| formula | space group | system | theory | remark | result |
|---|---|---|---|---|---|
| SiBCN glass (H atomic fraction 8%, model stoichiometry Si₂₈B₂₄N₅₄C₈H₁₀) | - | reaction B-N + HF → B-F + H-N of one molecule with one B-N bond, mean from a sample of 3 typical bonds | r2SCAN+rVV10 | barely checked against measurements; the glass is a bond-switching model; this glass's gap and easiest reactions may be those of defects; probably about 0.2 eV too low, to judge by coupled cluster on molecules; many such bonds gave no path; at some sites the attacked bond doesn't fully break; at some sites a higher saddle may lie on the way | barrier height ΔE‡ relative to the infinitely separated molecule and glass 0.69 eV; barrier height from the molecule's lowest-energy configuration adjacent to the bond 0.66 eV |
| Pt | #225 | free-standing (111) nanofilm (thickness 0.68 nm), 3 ML thick | r2SCAN on rescaled PBEsol geometries | this method missed its lab check on elements' work functions | electron work function 5.88 eV |
| elementary step CH₃C(C)C(CH)CH₂* + * → CH₃C(C)C(C)CH₂* + H* on Ru(10-15) | - | - | harmonic transition-state theory on r2SCAN+rVV10//rev-vdW-DF2 | the same calculation in rev-vdW-DF2 missed its lab check on barriers | log10(k_rev/s⁻¹) at 300 °C, per site at unit coverages 5.2 |
| two-atom system of uncharged Ar and Co in free space | - | lowest-energy electronic solution found, vs. two non-interacting atoms | scalar-relativistic MP2 | not checked against measurements | pair interaction energy at an interatomic distance of 0.2 Å 9218.9 eV; pair interaction energy at an interatomic distance of 0.25 Å 5756.8 eV; pair interaction energy at an interatomic distance of 0.35 Å 2505.7 eV; pair interaction energy at an interatomic distance of 0.4 Å 1740.8 eV; pair interaction energy at an interatomic distance of 0.45 Å 1255.8 eV; pair interaction energy at an interatomic distance of 0.5 Å 935.7 eV |
| CdSnO₃ with the perovskite structure | - | fully relaxed, space group Pnma | r2SCAN+rVV10 | not checked against measurements | O-projected weight of the valence band edge 0.88; Cd-projected weight of the valence band edge 0.11; CBM O fraction 0.39; CBM Cd fraction 0.33; CBM Sn fraction 0.29 |
| cubic InP | #216 | Ge_{P}, q = -1, n_def = 1 × 10²⁰ cm⁻³, no scattering by free carriers | PBEsol (partly with r2SCAN force constants) + T-matrix and Boltzmann transport | the same calculation in r2SCAN missed its lab check on dopants that give free carriers | κ_lat at 300 K with the defects modeled as pure mass disorder 40.0 W/(m·K) |
| α-cristobalite SiO₂(101) surface with 4.9 single silanols/nm² | - | etch step (*O)3SiH + HF(g) → (*O)3SiF + H2(g) (HF replacing H), cell area 1.63 nm² | HSE06-D3(BJ)//r2SCAN+rVV10 with a CCSD(T) cluster correction | not checked against measurements | E_ads of the reactant (negative if bound) -0.63 eV; energy of the separated products relative to the separated reactants -1.41 eV; relative energy of the adsorbed product state (separated reactants = 0) -1.48 eV; desorption energy of the gas-phase product 0.07 eV |
| a free-standing (110) film of 8 cation layers cut from tetragonal (P42/nmc) Hf0.5Zr0.5O2 | - | indexed on a 3.6 × 3.6 × 5.2 Å cell, Hf and Zr in alternate planes, bare | one-shot HSE06 on r2SCAN+rVV10 orbitals and geometries | not checked against measurements; it may have no barrier to the lower form; only metastable | surface energy per unit area (mean of both faces) 1.63 J m-2; energy with respect to the bulk monoclinic (P21/c) phase 458.6 meV per cation |